DFT results

Q: What does r2SCAN give for tetragonal Tl₂VClF₅ (space group I4mm) (remark: doubtful: the cell and its end members may not have kept one structure)?
A: The energy of mixing from Tl2VF6 and Tl2VCl6 in the Fm-3m structure is -1.192 meV/atom.